Relaxed structures from a DFT study of Co substituting for Al at the coincidence interface of Al-terminated θ-CuAl2(001) with Ti(0001)

They can include metastable forms and reference structures, such as a clean host or a free molecule. Learned potentials proposed many of the starting structures, and made any amorphous part.

A periodic cell (Al59CoCu30Ti60, net moment 3 μB), relaxed in r2SCAN with the first 33 atoms held:
150
Lattice="6.0007 6.0007 0 -12.0015 6.0007 0 -1.7239 -0.3663 21.6312" pbc="T T T"
Cu -4.832 5.656 0.276
Al -7.832 8.625 0.277
Al -4.163 10.399 0.41
Al -1.536 2.36 0.466
Ti 0.922 6.165 18.392
Ti -7.492 8.605 18.368
Ti -3.84 4.972 18.502
Ti -0.301 1.353 18.566
Ti -6.139 2.636 18.611
Ti 3.599 5.186 18.623
Ti -8.747 3.722 18.656
Ti -0.957 4.064 18.813
Ti -9.323 6.45 18.86
Ti -4.796 7.582 18.874
Ti 1.766 3.114 19.14
Ti -6.548 5.341 19.232
Ti -2.065 6.854 19.246
Ti -3.009 1.9 19.301
Ti -5.499 10.45 19.293
Cu -2.578 4.207 20.701
Cu 0.561 7.338 20.675
Cu -8.02 9.751 20.707
Al -4.906 3.702 20.839
Cu -11.01 6.674 20.825
Al 1.985 5.353 20.946
Al -6.831 7.6 20.859
Al -1.377 0.163 21.082
Al -0.518 2.738 21.098
Al -9.131 5.097 21.092
Al -7.426 2.849 21.201
Al -4.099 6.186 21.247
Cu -3.94 8.69 21.194
Al -0.828 5.589 21.53
Cu -3.825 7.806 1.318
Cu -6.888 10.852 1.3
Cu -1.024 4.827 1.392
Cu -10.026 7.783 1.389
Cu 2.031 7.758 1.382
Cu -6.74 4.51 1.491
Al -7.904 6.673 2.375
Al -5.984 8.682 2.454
Al 0.03 2.769 2.642
Al -3.02 3.805 2.588
Al 3.002 3.84 2.563
Al -1.968 6.793 2.611
Al 4.099 6.768 2.625
Al -2.846 9.737 2.628
Al -10.837 5.706 2.656
Al -4.913 5.783 2.733
Al 1.048 5.751 2.652
Al 0.018 8.606 2.735
Cu -6.902 10.728 3.713
Cu -3.915 1.764 3.785
Cu -0.983 4.777 3.785
Cu -9.913 7.755 3.767
Cu -3.971 7.825 3.787
Cu -6.943 4.772 3.861
Al 3.023 5.675 4.925
Al -7.902 8.73 4.928
Al 0.021 0.795 4.951
Al -1.884 2.721 4.961
Al -4.897 3.807 5.022
Al 1.096 3.832 4.958
Al -8.965 5.733 4.994
Al -3.043 5.771 4.987
Al -0.012 6.845 4.997
Al -6.023 6.853 5.014
Al -4.891 9.83 4.967
Al -1.927 8.738 5.087
Cu -6.903 10.743 6.14
Cu -3.93 1.736 6.166
Cu -0.997 4.817 6.161
Cu -9.956 7.763 6.17
Cu -3.986 7.837 6.222
Cu -6.946 4.759 6.264
Al -1.837 0.768 7.192
Al -0.036 2.774 7.259
Al 3.116 3.734 7.328
Al -3.086 3.852 7.283
Al 1.16 5.618 7.255
Al -10.803 5.671 7.349
Al -4.973 5.831 7.347
Al -5.947 2.647 7.39
Al -7.897 6.814 7.371
Al -1.997 6.899 7.373
Al -5.984 8.748 7.431
Al -2.751 9.628 7.711
Cu -3.733 1.619 8.55
Cu -1.11 4.963 8.55
Cu -10.023 7.817 8.61
Cu -6.901 10.813 8.631
Cu -6.778 4.637 8.755
Cu -4.001 7.811 8.77
Al -0.41 1.156 9.48
Co -1.346 8.127 9.508
Al 2.914 5.274 9.622
Al -3.539 5.565 9.639
Al -8.846 5.836 9.723
Al -4.78 10.08 9.662
Al -2.243 3.185 9.796
Al 0.581 3.669 9.765
Al 0.467 6.475 9.765
Al -6.052 6.771 9.806
Al -7.935 8.734 9.795
Al -5.079 3.133 9.988
Ti -2.961 8.192 11.266
Ti -1.501 5.499 11.371
Ti -10.347 7.723 11.418
Ti -3.285 1.234 11.458
Ti -7.043 4.322 11.48
Ti -6.729 11.518 11.523
Ti -5.841 8.829 11.814
Ti -7.79 6.997 11.924
Ti 1.221 4.96 11.953
Ti -0.877 2.489 12.063
Ti -3.539 3.902 12.081
Ti -9.791 4.905 12.148
Ti -0.012 7.567 12.173
Ti -4.74 6.161 12.273
Ti -8.455 9.623 12.383
Ti -2.091 6.994 13.885
Ti -5.605 3.415 14.029
Ti -0.964 4.52 13.994
Ti 3.812 5.739 13.98
Ti -3.148 2.246 14.133
Ti 1.478 3.304 14.114
Ti -8.313 3.64 14.13
Ti -6.789 5.778 14.112
Ti -9.385 6.853 14.087
Ti -4.486 8.135 14.12
Ti -5.73 10.564 14.066
Ti -0.039 1.182 14.426
Ti 1.194 6.051 14.413
Ti -7.159 8.357 14.509
Ti -3.572 4.908 14.676
Ti -0.282 7.557 16.014
Ti -8.658 9.933 16.096
Ti -9.827 5.026 16.197
Ti -1.433 2.75 16.322
Ti -5.081 6.352 16.357
Ti -3.01 0.601 16.511
Ti -6.671 4.165 16.553
Ti 0.742 4.223 16.625
Ti -1.731 5.425 16.627
Ti -7.714 6.592 16.635
Ti -10.211 7.706 16.618
Ti -5.402 8.994 16.639
Ti -4.145 3.013 16.695
Ti -12.492 5.42 16.666
Ti -2.901 7.901 16.667

A periodic cell (Al59CoCu30Ti60, net moment 1.9 μB), relaxed in r2SCAN with the first 33 atoms held:
150
Lattice="6.0007 6.0007 0 -12.0015 6.0007 0 -1.7239 -0.3663 21.6312" pbc="T T T"
Cu -4.832 5.656 0.276
Al -7.832 8.625 0.277
Al -4.163 10.399 0.41
Al -1.536 2.36 0.466
Ti 0.922 6.165 18.392
Ti -7.492 8.605 18.368
Ti -3.84 4.972 18.502
Ti -0.301 1.353 18.566
Ti -6.139 2.636 18.611
Ti 3.599 5.186 18.623
Ti -8.747 3.722 18.656
Ti -0.957 4.064 18.813
Ti -9.323 6.45 18.86
Ti -4.796 7.582 18.874
Ti 1.766 3.114 19.14
Ti -6.548 5.341 19.232
Ti -2.065 6.854 19.246
Ti -3.009 1.9 19.301
Ti -5.499 10.45 19.293
Cu -2.578 4.207 20.701
Cu 0.561 7.338 20.675
Cu -8.02 9.751 20.707
Al -4.906 3.702 20.839
Cu -11.01 6.674 20.825
Al 1.985 5.353 20.946
Al -6.831 7.6 20.859
Al -1.377 0.163 21.082
Al -0.518 2.738 21.098
Al -9.131 5.097 21.092
Al -7.426 2.849 21.201
Al -4.099 6.186 21.247
Cu -3.94 8.69 21.194
Al -0.828 5.589 21.53
Cu -3.785 7.77 1.321
Cu -6.843 10.812 1.313
Cu -0.923 4.769 1.4
Cu -9.983 7.75 1.393
Cu 2.12 7.674 1.4
Cu -6.7 4.487 1.488
Al -7.833 6.643 2.382
Al -5.919 8.631 2.461
Al 0.097 2.716 2.649
Al -2.92 3.741 2.617
Al 3.086 3.773 2.603
Al -1.884 6.745 2.595
Al 4.183 6.718 2.644
Al -2.785 9.695 2.615
Al -10.781 5.652 2.674
Al -4.811 5.71 2.725
Al 1.136 5.69 2.658
Al 0.108 8.572 2.727
Cu -6.822 10.663 3.736
Cu -3.835 1.702 3.808
Cu -0.882 4.73 3.793
Cu -9.828 7.676 3.771
Cu -3.867 7.76 3.794
Cu -6.846 4.72 3.854
Al 3.113 5.607 4.942
Al -7.807 8.65 4.943
Al 0.106 0.712 4.967
Al -1.778 2.657 4.959
Al -4.789 3.744 5.04
Al 1.203 3.763 4.957
Al -8.866 5.652 5.002
Al -2.907 5.701 4.996
Al -5.902 6.801 5.001
Al 0.107 6.777 5.026
Al -4.802 9.746 4.99
Al -1.789 8.661 5.053
Cu -3.805 1.686 6.194
Cu -6.818 4.701 6.247
Cu -0.856 4.722 6.178
Cu -9.85 7.678 6.16
Cu -3.809 7.756 6.24
Cu -6.823 10.65 6.18
Al -1.762 0.654 7.202
Al 0.094 2.669 7.235
Al -2.907 3.8 7.31
Al 1.277 5.567 7.298
Al -4.804 5.774 7.257
Al 3.18 3.666 7.361
Al -10.77 5.577 7.362
Al -7.751 6.771 7.362
Al -1.733 6.782 7.387
Al -5.816 8.684 7.445
Al -2.751 9.689 7.501
Al -5.673 2.699 7.561
Cu -3.595 1.564 8.598
Cu -0.832 4.758 8.614
Cu -9.93 7.592 8.561
Cu -6.616 4.711 8.721
Cu -6.779 10.697 8.732
Cu -3.712 7.613 8.823
Al -0.537 1.235 9.459
Al -1.44 8.418 9.648
Al 1.056 3.545 9.655
Al -4.187 5.166 9.737
Al 3.099 5.366 9.724
Al -8.671 5.721 9.723
Al 0.507 6.554 9.718
Al -4.606 9.941 9.666
Al -5.996 7.014 9.815
Al -8.066 8.681 9.774
Al -2.372 3.264 9.874
Co -5.094 2.949 10.13
Ti -1.847 5.761 11.129
Ti -10.38 7.466 11.339
Ti -6.695 4.443 11.416
Ti -3.391 1.247 11.535
Ti -12.54 5.72 11.628
Ti -3.29 8.234 11.578
Ti -6.053 9.057 11.804
Ti 0.814 4.972 11.888
Ti -7.772 7.042 11.943
Ti -0.891 2.567 12.046
Ti -3.665 3.91 12.099
Ti -0.128 7.632 12.119
Ti -9.65 4.846 12.162
Ti -8.729 9.706 12.232
Ti -4.823 6.258 12.356
Ti -1.063 4.58 13.939
Ti 3.777 5.714 13.921
Ti -2.178 7.005 13.894
Ti -9.487 6.876 14.037
Ti -3.178 2.27 14.144
Ti 1.368 3.349 14.093
Ti -5.657 3.419 14.067
Ti -6.87 5.809 14.145
Ti -4.577 8.184 14.138
Ti -5.716 10.621 14.086
Ti -8.354 3.638 14.29
Ti -0.142 1.23 14.433
Ti 1.168 6.079 14.354
Ti -7.281 8.437 14.448
Ti -3.629 4.902 14.722
Ti -0.329 7.565 16.021
Ti -8.728 9.956 16.105
Ti -9.867 5.071 16.258
Ti -1.486 2.775 16.35
Ti -5.129 6.37 16.363
Ti -3.043 0.608 16.487
Ti -6.693 4.189 16.58
Ti 0.691 4.248 16.601
Ti -12.537 5.437 16.647
Ti -1.762 5.437 16.635
Ti -7.761 6.64 16.611
Ti -10.269 7.734 16.599
Ti -5.45 9.012 16.628
Ti -4.184 3.01 16.709
Ti -2.942 7.886 16.676

A periodic cell (Al59CoCu30Ti60, net moment 1.4 μB), relaxed in r2SCAN with the first 33 atoms held:
150
Lattice="6.0007 6.0007 0 -12.0015 6.0007 0 -1.7239 -0.3663 21.6312" pbc="T T T"
Cu -4.832 5.656 0.276
Al -7.832 8.625 0.277
Al -4.163 10.399 0.41
Al -1.536 2.36 0.466
Ti 0.922 6.165 18.392
Ti -7.492 8.605 18.368
Ti -3.84 4.972 18.502
Ti -0.301 1.353 18.566
Ti -6.139 2.636 18.611
Ti 3.599 5.186 18.623
Ti -8.747 3.722 18.656
Ti -0.957 4.064 18.813
Ti -9.323 6.45 18.86
Ti -4.796 7.582 18.874
Ti 1.766 3.114 19.14
Ti -6.548 5.341 19.232
Ti -2.065 6.854 19.246
Ti -3.009 1.9 19.301
Ti -5.499 10.45 19.293
Cu -2.578 4.207 20.701
Cu 0.561 7.338 20.675
Cu -8.02 9.751 20.707
Al -4.906 3.702 20.839
Cu -11.01 6.674 20.825
Al 1.985 5.353 20.946
Al -6.831 7.6 20.859
Al -1.377 0.163 21.082
Al -0.518 2.738 21.098
Al -9.131 5.097 21.092
Al -7.426 2.849 21.201
Al -4.099 6.186 21.247
Cu -3.94 8.69 21.194
Al -0.828 5.589 21.53
Cu -3.841 7.779 1.319
Cu -6.884 10.826 1.332
Cu -1.037 4.812 1.391
Cu 2.091 7.644 1.402
Cu -10.03 7.755 1.4
Cu -6.752 4.489 1.482
Al -7.919 6.651 2.392
Al -5.998 8.658 2.473
Al 0.047 2.759 2.647
Al -3.022 3.746 2.585
Al 3.03 3.784 2.613
Al -1.973 6.775 2.621
Al -2.866 9.697 2.614
Al -10.85 5.668 2.69
Al -4.927 5.733 2.729
Al 1.063 5.677 2.658
Al 4.144 6.74 2.685
Al 0.041 8.567 2.683
Cu -6.973 4.732 3.842
Cu -0.994 4.74 3.78
Cu -9.927 7.708 3.793
Cu 2.079 7.703 3.803
Cu -4.011 7.786 3.785
Cu -6.895 10.683 3.783
Al -3.083 5.71 4.944
Al 0.011 0.726 5.037
Al -1.894 2.672 4.961
Al -4.925 3.762 4.992
Al 1.09 3.807 4.98
Al 3.05 5.631 4.998
Al -9.002 5.692 5.023
Al -6.061 6.807 5.005
Al -0.03 6.81 4.97
Al -7.91 8.696 4.989
Al -1.968 8.687 5.026
Al -4.917 9.769 5.066
Cu -3.949 1.688 6.179
Cu -6.992 4.721 6.229
Cu -1.032 4.774 6.154
Cu -10.001 7.73 6.197
Cu -4.05 7.747 6.234
Cu -6.883 10.698 6.281
Al -2.008 6.862 7.241
Al -1.895 0.661 7.349
Al -0.115 2.731 7.253
Al -3.139 3.808 7.269
Al 3.085 3.755 7.318
Al 1.086 5.602 7.288
Al -7.899 6.858 7.343
Al -5.961 2.669 7.355
Al -5.038 5.748 7.357
Al -3.016 9.697 7.415
Al -10.89 5.698 7.605
Al -5.845 8.879 7.763
Cu -1.209 4.976 8.533
Cu -3.808 1.605 8.566
Cu -10.096 7.904 8.614
Cu -7.08 4.621 8.686
Cu -4.003 7.68 8.85
Cu -6.846 10.817 9.019
Al -0.403 1.236 9.543
Al -3.571 5.472 9.613
Al -1.592 8.257 9.554
Al 2.809 5.14 9.668
Al -6.142 6.641 9.741
Al -7.967 8.648 9.69
Al -2.284 3.164 9.79
Al 0.434 3.733 9.759
Al 0.455 6.449 9.783
Al -8.931 6.102 9.875
Co -3.544 9.853 9.884
Al -5.107 3.225 9.961
Ti -5.546 9.082 11.024
Ti -3.328 1.246 11.436
Ti -1.565 5.523 11.377
Ti -7.133 4.465 11.463
Ti -10.239 8.1 11.455
Ti -12.167 5.916 11.797
Ti -2.968 8.245 11.785
Ti 1.202 4.953 11.959
Ti -7.46 7.285 11.998
Ti -0.92 2.565 12.081
Ti -3.59 3.915 12.056
Ti -0.097 7.598 12.14
Ti -9.646 4.923 12.222
Ti -4.851 6.164 12.183
Ti -8.207 9.883 12.161
Ti 3.884 5.833 13.907
Ti -5.658 3.409 14.009
Ti -0.92 4.52 13.996
Ti -9.352 6.898 14.036
Ti -2.113 6.954 14.02
Ti -4.63 8.107 13.971
Ti -5.726 10.536 14.027
Ti -3.177 2.272 14.115
Ti 1.634 3.393 14.063
Ti -6.856 5.762 14.134
Ti -8.39 3.574 14.325
Ti 0.045 1.229 14.436
Ti 1.208 6.088 14.405
Ti -3.594 4.891 14.643
Ti -7.234 8.382 14.582
Ti -0.278 7.552 16.043
Ti -8.65 9.987 16.143
Ti -9.846 5.09 16.216
Ti -1.427 2.751 16.304
Ti -5.075 6.358 16.346
Ti -2.995 0.622 16.5
Ti -6.653 4.162 16.553
Ti 0.74 4.24 16.598
Ti -12.485 5.431 16.648
Ti -1.739 5.404 16.616
Ti -10.188 7.745 16.601
Ti -5.39 9.002 16.595
Ti -4.14 3.013 16.686
Ti -7.709 6.587 16.66
Ti -2.905 7.86 16.687

A slab (Al59CoCu30Ti60, net moment 7.7 μB), relaxed in r2SCAN with the first 33 atoms held:
150
Lattice="6.0007 6.0007 0 -12.0015 6.0007 0 0 0 32.61" pbc="T T F"
Ti -7.492 8.605 13.248
Ti 0.922 6.165 13.272
Ti -0.301 1.353 13.446
Ti -3.84 4.972 13.382
Ti 3.599 5.186 13.503
Ti -0.138 8.637 13.491
Ti -2.746 9.723 13.536
Ti -0.957 4.064 13.693
Ti -9.323 6.45 13.74
Ti -4.796 7.582 13.754
Ti 1.766 3.114 14.02
Ti -6.548 5.341 14.112
Ti -2.065 6.854 14.126
Ti -3.009 1.9 14.181
Ti -5.499 10.45 14.173
Cu -2.578 4.207 15.581
Cu 0.561 7.338 15.555
Cu -8.02 9.751 15.587
Al -4.906 3.702 15.719
Cu -11.01 6.674 15.705
Al -6.831 7.6 15.739
Al 1.985 5.353 15.826
Al -0.518 2.738 15.978
Al -9.131 5.097 15.972
Al 4.624 6.164 15.962
Al -4.099 6.186 16.127
Cu -3.94 8.69 16.074
Al -1.425 8.85 16.081
Al -0.828 5.589 16.41
Cu -6.556 5.29 16.787
Al -9.556 8.259 16.788
Al -5.887 10.033 16.922
Al -3.26 1.994 16.977
Ti -2.153 5.574 6.505
Ti -7.037 4.196 6.624
Ti 2.478 6.779 6.648
Ti 1.299 1.803 6.701
Ti 0.707 4.709 6.694
Ti 5.413 5.878 6.684
Ti -7.881 7.082 6.692
Ti -3.023 8.298 6.704
Ti -5.912 8.979 6.737
Ti -3.994 3.595 6.787
Ti -1.341 2.507 7.037
Ti -9.729 4.929 7.021
Ti 3.45 3.723 7.108
Ti -0.163 7.314 7.095
Ti -4.895 6.173 7.159
Ti -5.764 3.295 8.896
Ti -1.034 4.47 8.865
Ti 3.782 5.667 8.859
Ti -6.858 5.79 8.934
Ti -9.433 6.827 8.95
Ti -3.253 2.196 9.02
Ti 1.504 3.342 8.954
Ti -2.108 6.992 8.965
Ti -4.59 8.091 8.997
Ti -5.669 10.605 8.951
Ti 1.141 6.02 9.184
Ti -2.458 9.676 9.191
Ti -0.115 1.26 9.263
Ti -3.658 4.855 9.346
Ti -7.257 8.429 9.25
Ti 3.293 3.898 11.038
Ti -0.284 7.496 10.978
Ti -1.502 2.714 11.235
Ti -9.888 5.051 11.233
Ti -5.097 6.323 11.202
Ti -6.716 4.165 11.436
Ti 2.921 6.586 11.38
Ti -4.185 3.032 11.55
Ti 0.681 4.221 11.47
Ti -1.819 5.38 11.461
Ti -7.74 6.627 11.468
Ti -10.268 7.714 11.486
Ti -5.464 8.985 11.486
Ti -6.549 11.445 11.509
Ti -2.936 7.878 11.587
Cu 3.402 4.487 17.822
Cu -5.545 7.43 17.821
Cu 0.261 1.406 17.891
Cu -2.732 4.463 17.905
Cu 0.319 7.394 17.902
Cu -2.45 10.133 17.977
Al -9.617 6.309 18.858
Al -7.701 8.314 18.968
Al -1.666 2.406 19.139
Al -4.736 3.45 19.117
Al 1.305 3.463 19.078
Al -3.682 6.415 19.127
Al 2.389 6.407 19.147
Al -4.558 9.364 19.102
Al -6.637 5.431 19.227
Al -0.642 5.37 19.163
Al -1.689 8.245 19.248
Al -6.555 11.343 19.169
Cu 3.375 4.372 20.245
Cu 0.387 1.393 20.266
Cu -8.664 4.421 20.317
Cu -2.686 4.4 20.291
Cu 0.377 7.405 20.303
Cu -5.678 7.458 20.276
Al -3.595 2.357 21.493
Al -6.614 3.485 21.534
Al -0.598 3.455 21.485
Al 1.309 5.339 21.488
Al -10.678 5.371 21.475
Al -4.751 5.39 21.512
Al -1.69 6.446 21.499
Al 4.318 6.438 21.486
Al -9.572 8.331 21.465
Al -3.606 8.344 21.523
Al -6.613 9.446 21.474
Al -7.634 6.392 21.625
Cu 0.363 1.403 22.675
Cu -8.679 4.376 22.701
Cu -2.652 4.409 22.666
Cu 3.355 4.398 22.679
Cu -5.631 7.43 22.697
Cu 0.367 7.396 22.687
Al -1.705 2.353 23.83
Al -4.787 3.542 23.814
Co -6.52 5.258 23.799
Al -0.588 5.345 23.829
Al -9.57 6.434 23.838
Al -3.611 6.459 23.835
Al -7.675 8.338 23.84
Al 1.325 3.434 23.882
Al 2.406 6.45 23.852
Al -1.671 8.377 23.855
Al -4.722 9.479 23.868
Al -6.617 11.372 23.868
Cu -8.698 4.354 25.13
Cu -2.67 4.422 25.094
Cu 0.356 7.419 25.125
Cu -5.597 7.467 25.127
Cu 0.361 1.418 25.151
Cu 3.335 4.4 25.17
Al -7.566 6.329 25.909
Al -6.579 3.548 26.024
Al -4.784 5.355 26.009
Al -3.627 2.406 26.081
Al -0.618 3.496 26.086
Al 1.231 5.324 26.084
Al -1.651 6.408 26.138
Al 4.217 6.55 26.076
Al -9.436 8.191 26.059
Al -3.491 8.249 26.088
Al -6.578 9.508 26.104
Al -4.732 11.34 26.105

A slab (Al59CoCu30Ti60, net moment 8 μB), relaxed in r2SCAN with the first 33 atoms held:
150
Lattice="6.0007 6.0007 0 -12.0015 6.0007 0 0 0 32.61" pbc="T T F"
Ti -7.492 8.605 13.248
Ti 0.922 6.165 13.272
Ti -0.301 1.353 13.446
Ti -3.84 4.972 13.382
Ti 3.599 5.186 13.503
Ti -0.138 8.637 13.491
Ti -2.746 9.723 13.536
Ti -0.957 4.064 13.693
Ti -9.323 6.45 13.74
Ti -4.796 7.582 13.754
Ti 1.766 3.114 14.02
Ti -6.548 5.341 14.112
Ti -2.065 6.854 14.126
Ti -3.009 1.9 14.181
Ti -5.499 10.45 14.173
Cu -2.578 4.207 15.581
Cu 0.561 7.338 15.555
Cu -8.02 9.751 15.587
Al -4.906 3.702 15.719
Cu -11.01 6.674 15.705
Al -6.831 7.6 15.739
Al 1.985 5.353 15.826
Al -0.518 2.738 15.978
Al -9.131 5.097 15.972
Al 4.624 6.164 15.962
Al -4.099 6.186 16.127
Cu -3.94 8.69 16.074
Al -1.425 8.85 16.081
Al -0.828 5.589 16.41
Cu -6.556 5.29 16.787
Al -9.556 8.259 16.788
Al -5.887 10.033 16.922
Al -3.26 1.994 16.977
Ti -2.147 5.584 6.496
Ti -7.034 4.196 6.625
Ti 2.476 6.78 6.648
Ti 1.299 1.799 6.703
Ti 0.707 4.709 6.694
Ti 5.409 5.876 6.682
Ti -7.882 7.08 6.691
Ti -3.024 8.3 6.705
Ti -5.912 8.976 6.737
Ti -3.985 3.597 6.791
Ti -1.341 2.505 7.037
Ti -9.728 4.929 7.021
Ti 3.449 3.721 7.109
Ti -0.162 7.314 7.092
Ti -4.889 6.174 7.16
Ti -5.762 3.295 8.896
Ti -1.037 4.47 8.863
Ti 3.782 5.666 8.858
Ti -6.855 5.791 8.935
Ti -5.669 10.605 8.949
Ti -3.253 2.194 9.022
Ti 1.502 3.341 8.954
Ti -9.431 6.827 8.951
Ti -2.108 6.993 8.964
Ti -4.588 8.093 8.999
Ti 1.139 6.019 9.184
Ti -2.455 9.676 9.19
Ti -0.115 1.258 9.263
Ti -3.657 4.854 9.35
Ti -7.256 8.428 9.25
Ti 3.293 3.897 11.037
Ti -0.283 7.496 10.979
Ti -1.501 2.714 11.234
Ti -9.888 5.05 11.231
Ti -5.096 6.323 11.203
Ti -6.715 4.165 11.437
Ti 2.921 6.585 11.38
Ti 0.681 4.22 11.471
Ti -1.818 5.38 11.461
Ti -7.74 6.627 11.468
Ti -10.269 7.713 11.486
Ti -5.463 8.985 11.487
Ti -6.55 11.444 11.507
Ti -4.184 3.031 11.552
Ti -2.935 7.878 11.587
Cu 3.389 4.481 17.818
Cu -5.54 7.428 17.829
Cu 0.266 1.404 17.886
Cu -2.717 4.448 17.91
Cu 0.345 7.359 17.908
Cu -2.455 10.131 17.984
Al -9.611 6.309 18.881
Al -7.692 8.317 18.972
Al -1.656 2.399 19.148
Al -4.69 3.4 19.131
Al 1.284 3.474 19.059
Al -3.653 6.416 19.116
Al -4.577 9.379 19.13
Al -6.593 5.379 19.227
Al -0.654 5.374 19.171
Al 2.408 6.408 19.171
Al -1.674 8.224 19.229
Al -6.571 11.349 19.161
Cu 3.369 4.365 20.228
Cu 0.384 1.388 20.252
Cu -8.65 4.4 20.323
Cu -2.67 4.385 20.314
Cu -5.667 7.442 20.276
Cu 0.384 7.382 20.326
Al -9.621 8.36 21.44
Al -3.557 2.309 21.515
Al -6.584 3.426 21.523
Al -0.602 3.438 21.494
Al 1.304 5.328 21.497
Al -10.698 5.363 21.488
Al -4.703 5.356 21.493
Al -1.678 6.426 21.535
Al -7.707 6.461 21.499
Al -3.593 8.333 21.531
Al -6.612 9.475 21.488
Al 4.379 6.359 21.567
Cu 0.377 1.39 22.656
Cu -8.634 4.385 22.689
Cu -2.655 4.383 22.714
Cu 3.325 4.364 22.652
Cu -5.641 7.393 22.675
Cu 0.378 7.382 22.737
Al -1.668 2.297 23.823
Al 1.297 3.441 23.829
Al -6.585 5.349 23.842
Al -9.603 6.442 23.828
Al 2.445 6.4 23.847
Al -7.675 8.378 23.829
Al -4.783 9.534 23.812
Co -6.54 11.221 23.77
Al -4.687 3.428 23.925
Al -0.61 5.349 23.906
Al -3.596 6.461 23.863
Al -1.688 8.347 23.883
Cu 0.414 1.427 25.08
Cu 3.311 4.343 25.103
Cu -8.662 4.413 25.124
Cu -5.654 7.423 25.12
Cu -2.662 4.388 25.179
Cu 0.369 7.398 25.212
Al 4.458 6.305 25.902
Al -6.587 9.537 26.019
Al -4.78 11.333 26.01
Al -3.399 2.159 26.058
Al -0.587 3.43 26.095
Al -6.587 3.52 26.112
Al 1.26 5.266 26.092
Al -4.748 5.363 26.106
Al -7.679 6.445 26.119
Al -1.807 6.544 26.105
Al -9.528 8.276 26.09
Al -3.651 8.408 26.108

A slab (Al59CoCu30Ti60, net moment 7.9 μB), relaxed in r2SCAN with the first 33 atoms held:
150
Lattice="6.0007 6.0007 0 -12.0015 6.0007 0 0 0 32.61" pbc="T T F"
Ti -7.492 8.605 13.248
Ti 0.922 6.165 13.272
Ti -0.301 1.353 13.446
Ti -3.84 4.972 13.382
Ti 3.599 5.186 13.503
Ti -0.138 8.637 13.491
Ti -2.746 9.723 13.536
Ti -0.957 4.064 13.693
Ti -9.323 6.45 13.74
Ti -4.796 7.582 13.754
Ti 1.766 3.114 14.02
Ti -6.548 5.341 14.112
Ti -2.065 6.854 14.126
Ti -3.009 1.9 14.181
Ti -5.499 10.45 14.173
Cu -2.578 4.207 15.581
Cu 0.561 7.338 15.555
Cu -8.02 9.751 15.587
Al -4.906 3.702 15.719
Cu -11.01 6.674 15.705
Al -6.831 7.6 15.739
Al 1.985 5.353 15.826
Al -0.518 2.738 15.978
Al -9.131 5.097 15.972
Al 4.624 6.164 15.962
Al -4.099 6.186 16.127
Cu -3.94 8.69 16.074
Al -1.425 8.85 16.081
Al -0.828 5.589 16.41
Cu -6.556 5.29 16.787
Al -9.556 8.259 16.788
Al -5.887 10.033 16.922
Al -3.26 1.994 16.977
Ti -2.147 5.584 6.496
Ti -7.034 4.196 6.624
Ti 2.476 6.78 6.648
Ti 1.299 1.801 6.702
Ti 0.707 4.71 6.694
Ti 5.411 5.876 6.683
Ti -7.882 7.081 6.691
Ti -3.024 8.3 6.704
Ti -5.912 8.977 6.738
Ti -3.986 3.598 6.791
Ti -1.341 2.506 7.038
Ti -9.729 4.929 7.021
Ti 3.449 3.722 7.108
Ti -0.163 7.314 7.093
Ti -4.889 6.175 7.16
Ti -5.762 3.295 8.896
Ti -1.036 4.471 8.863
Ti 3.782 5.667 8.858
Ti -6.855 5.791 8.934
Ti -3.253 2.195 9.022
Ti 1.502 3.341 8.954
Ti -9.432 6.827 8.95
Ti -2.108 6.993 8.964
Ti -4.588 8.093 8.999
Ti -5.669 10.605 8.95
Ti 1.14 6.019 9.184
Ti -2.456 9.677 9.19
Ti -0.115 1.259 9.264
Ti -3.657 4.854 9.349
Ti -7.256 8.429 9.25
Ti 3.293 3.898 11.037
Ti -0.283 7.497 10.978
Ti -1.502 2.715 11.234
Ti -9.888 5.05 11.232
Ti -5.096 6.323 11.204
Ti -6.716 4.165 11.437
Ti 2.921 6.586 11.38
Ti 0.681 4.221 11.47
Ti -1.818 5.38 11.46
Ti -7.74 6.627 11.468
Ti -10.269 7.713 11.486
Ti -5.464 8.985 11.487
Ti -6.55 11.445 11.508
Ti -4.184 3.031 11.552
Ti -2.935 7.879 11.587
Cu 3.406 4.477 17.828
Cu -5.561 7.428 17.831
Cu 0.261 1.403 17.885
Cu -2.721 4.465 17.903
Cu 0.344 7.364 17.902
Cu -2.448 10.134 17.978
Al -9.63 6.295 18.872
Al -7.715 8.304 18.994
Al -1.66 2.417 19.128
Al -4.713 3.437 19.103
Al 1.317 3.453 19.087
Al -3.682 6.42 19.105
Al -4.555 9.352 19.114
Al -6.623 5.409 19.242
Al -0.629 5.365 19.168
Al 2.404 6.402 19.15
Al -1.682 8.223 19.212
Al -6.532 11.327 19.186
Cu 3.389 4.362 20.249
Cu 0.378 1.391 20.25
Cu -8.653 4.398 20.317
Cu -2.672 4.411 20.289
Cu -5.693 7.448 20.292
Cu 0.385 7.399 20.305
Al -3.591 2.372 21.489
Al -6.587 3.443 21.501
Al -0.597 3.479 21.471
Al -4.721 5.391 21.492
Al 1.325 5.351 21.497
Al -1.68 6.456 21.502
Al 4.318 6.454 21.459
Al -3.603 8.346 21.521
Al -9.614 8.353 21.495
Al -6.57 9.487 21.497
Al -10.607 5.438 21.568
Al -7.747 6.461 21.563
Cu 0.338 1.445 22.644
Cu -8.609 4.359 22.695
Cu -2.661 4.435 22.675
Cu 3.378 4.434 22.668
Cu -5.643 7.444 22.703
Cu 0.382 7.407 22.707
Co -9.429 6.548 23.732
Al -1.726 2.369 23.81
Al 1.351 3.438 23.831
Al -0.576 5.356 23.849
Al -4.681 9.511 23.846
Al -6.562 11.39 23.797
Al -4.714 3.492 23.862
Al -6.628 5.42 23.869
Al 2.417 6.446 23.863
Al -3.603 6.485 23.854
Al -7.757 8.332 23.864
Al -1.666 8.338 23.881
Cu 0.313 1.468 25.046
Cu -8.616 4.374 25.119
Cu -2.658 4.421 25.118
Cu 3.36 4.402 25.148
Cu 0.374 7.427 25.17
Cu -5.673 7.466 25.173
Al -10.597 5.509 25.904
Al -7.816 6.491 26.033
Al -9.618 8.284 26.039
Al -6.467 9.647 26.042
Al -3.493 2.289 26.061
Al -0.592 3.491 26.072
Al -6.522 3.554 26.097
Al 1.26 5.304 26.086
Al -4.704 5.404 26.119
Al 4.348 6.443 26.092
Al -1.719 6.477 26.101
Al -3.564 8.32 26.095
